Formula; Symmetry; lab value; Method; Remark; Result
WCoIr intermetallic; No. 74; -; PET-OMat-S (machine-learned potential); -; "Voigt–Reuss–Hill shear modulus 133.8 GPa; E_Hill 347.1 GPa; maximum phonon frequency at Γ (simulation cell) 372.9 cm-1; isotropic Poisson ratio (VRH) 0.297; v_L (polycrystal) 5.153 km/s; transverse wave speed c_T in a polycrystalline solid 2.770 km/s"
PdPt3Al3Ge; P1; -; MACE-MPA-0 (machine-learned potential); -; "Voigt–Reuss–Hill shear modulus 49.84 GPa; E_Hill 135.1 GPa; maximum phonon frequency at Γ (simulation cell) 282.5 cm-1; ΔE_mix vs. R3 Pd4Al3Ge and R3 Pt4Al3Ge -17.70 meV/atom; isotropic Poisson ratio (VRH) 0.356; v_L (polycrystal) 4.342 km/s"
GeSeSn2Te2; No. 156; -; MACE-MPA-0 (machine-learned potential); -; "Voigt–Reuss–Hill shear modulus 12.25 GPa; E_Hill 31.62 GPa; C11 59.28 GPa; C12 19.23 GPa; C13 19.13 GPa; C33 22.49 GPa"
3R-molybdenum sulfide selenide; No. 160; -; PBE+D3(BJ); -; "Voigt–Reuss–Hill shear modulus 44.94 GPa; E_Hill 108.0 GPa; C11 210.4 GPa; C12 49.22 GPa; C13 17.25 GPa; C33 60.78 GPa"
Ta2Br5Cl3; Cm; -; PET-OMat-S+D3(BJ) (machine-learned potential); -; "Voigt–Reuss–Hill shear modulus 8.54 GPa; E_Hill 21.87 GPa; maximum phonon frequency at Γ (simulation cell) 336.2 cm-1"
CHf4N3; No. 221; -; PET-MAD-S 1.6 (machine-learned potential); -; "Voigt–Reuss–Hill shear modulus 154.5 GPa; E_Hill 383.6 GPa; ΔE_mix vs. Fm-3m HfN and Fm-3m HfC -44.66 meV/atom; isotropic Poisson ratio (VRH) 0.241; v_L (polycrystal) 5.805 km/s; transverse wave speed c_T in a polycrystalline solid 3.389 km/s"
Al2Ga5InP6Sb2; No. 6; -; MACE-MPA-0+D3(BJ) (machine-learned potential); -; "Voigt–Reuss–Hill shear modulus 28.16 GPa; E_Hill 74.71 GPa; maximum phonon frequency at Γ (simulation cell) 425.1 cm-1; ΔE_mix vs. R3m In3AlP3Sb and R3m Ga3AlP3Sb 22.63 meV/atom; isotropic Poisson ratio (VRH) 0.327; theoretical Vickers hardness (H_v, empirical model) 4.252 GPa"
2H-SiC; P63mc; "SiC (phase not stated): shear modulus 169 GPa (296 K, listed among synthetic fibers), Young's modulus 410 GPa (dense ceramic), Poisson's ratio 0.17 (single crystal), transverse speed of sound 7.2 km/s (ceramic, armour-grade tile, density 3.155 g/cm3, ultrasonic); SiC (α, P63mc): longitudinal speed of sound 12.06 km/s (ceramic, 1% voids, 3.177 g/cm3)"; PBEsol; -; "Voigt–Reuss–Hill shear modulus 184.6 GPa; E_Hill 433.6 GPa; ΔH_mix from the P63/mmc end members Si and C -286.4 meV/atom; isotropic Poisson ratio (VRH) 0.174; v_L (polycrystal) 12.07 km/s; transverse wave speed c_T in a polycrystalline solid 7.579 km/s"
In2Te5 (diindium pentatelluride); No. 87; -; PET-MAD-S 1.6 (machine-learned potential); -; "Voigt–Reuss–Hill shear modulus 12.34 GPa; E_Hill 29.58 GPa; C11 32.79 GPa; C12 0.97 GPa; C13 9.56 GPa; C33 47.13 GPa"
C5HfNNb3Ti2; No. 8; -; MACE-MPA-0 (machine-learned potential); -; "Voigt–Reuss–Hill shear modulus 177.1 GPa; E_Hill 441.3 GPa; maximum phonon frequency at Γ (simulation cell) 710.2 cm-1"
Ge2SeSn2Te3; No. 8; -; PET-OMat-S (machine-learned potential); -; "Voigt–Reuss–Hill shear modulus 16.14 GPa; E_Hill 40.70 GPa; isotropic Poisson ratio (VRH) 0.261; v_L (polycrystal) 2.911 km/s; transverse wave speed c_T in a polycrystalline solid 1.655 km/s; Debye temperature derived from elastic moduli 176.8 K"
Y2PN; P4/mmm; -; WC; -; "Voigt–Reuss–Hill shear modulus 82.09 GPa; E_Hill 198.3 GPa; ΔE_mix vs. Fm-3m YN and Fm-3m YP 337.7 meV/atom; isotropic Poisson ratio (VRH) 0.208; v_L (polycrystal) 6.657 km/s; transverse wave speed c_T in a polycrystalline solid 4.042 km/s"
yttrium scandium nitride Y3Sc5N8; No. 35; -; MACE-MPA-0 (machine-learned potential); -; "Voigt–Reuss–Hill shear modulus 144.5 GPa; E_Hill 345.4 GPa; isotropic Poisson ratio (VRH) 0.195"
magnesium zinc oxide MgZn5O6; No. 8; -; AM05; -; "Voigt–Reuss–Hill shear modulus 31.81 GPa; E_Hill 88.84 GPa"
Ge2MoSi2Ta; No. 12; -; SevenNet-l3i5 (machine-learned potential); -; "Voigt–Reuss–Hill shear modulus 84.30 GPa; E_Hill 221.4 GPa"
titanium molybdenum nitride Ti3MoN2; No. 44; -; PET-MAD-S 1.6 (machine-learned potential); -; "Voigt–Reuss–Hill shear modulus 104.2 GPa; E_Hill 267.4 GPa"
titanium vanadium oxide TiVO4; No. 113; -; SevenNet-l3i5 (machine-learned potential); -; "Voigt–Reuss–Hill shear modulus 80.48 GPa; E_Hill 215.1 GPa; C11 262.4 GPa; C12 180.9 GPa; C13 184.9 GPa; C33 370.4 GPa"
MgCdIn4O8; F-43m; -; MACE-MPA-0+D3(BJ) (machine-learned potential); -; "Voigt–Reuss–Hill shear modulus 49.62 GPa; E_Hill 132.3 GPa; maximum phonon frequency at Γ (simulation cell) 610.1 cm-1; ΔE_mix vs. Fd-3m MgIn2O4 and Fd-3m CdIn2O4 11.10 meV/atom; isotropic Poisson ratio (VRH) 0.333; v_L (polycrystal) 5.592 km/s"
lithium cadmium chloride Li2CdCl4; No. 227; -; SevenNet-l3i5 (machine-learned potential); -; "Voigt–Reuss–Hill shear modulus 10.77 GPa; E_Hill 28.80 GPa; C11 36.66 GPa; C12 25.88 GPa; C44 17.07 GPa; maximum phonon frequency at Γ (simulation cell) 299.1 cm-1"
MgCdZnO3; P-3m1; -; PBE; -; "Voigt–Reuss–Hill shear modulus 58.74 GPa; E_Hill 155.3 GPa; C11 224.4 GPa; C12 108.0 GPa"
indium gallium aluminum arsenide In2GaAl2As5; No. 160; -; PET-MAD-S 1.6 (machine-learned potential); -; "Voigt–Reuss–Hill shear modulus 32.70 GPa; E_Hill 83.49 GPa; isotropic Poisson ratio (VRH) 0.277; theoretical Vickers hardness (H_v, empirical model) 4.938 GPa; v_L (polycrystal) 4.684 km/s; transverse wave speed c_T in a polycrystalline solid 2.603 km/s"
YSc4N5; C2/m; -; PBE; -; "Voigt–Reuss–Hill shear modulus 142.5 GPa; E_Hill 340.6 GPa"
AlAsBSb; No. 160; -; SevenNet-0 (machine-learned potential); doubtful: it relaxed to a cell whose proportions differ from the given one's by over 8%; "Voigt–Reuss–Hill shear modulus 17.44 GPa; E_Hill 48.34 GPa; C11 89.17 GPa; C12 45.08 GPa; C13 79.74 GPa; C33 122.4 GPa"
copper gallium iodide CuGaI4; No. 12; -; PBE+D3(BJ); doubtful; "Voigt–Reuss–Hill shear modulus 11.01 GPa; E_Hill 28.22 GPa; isotropic Poisson ratio (VRH) 0.281"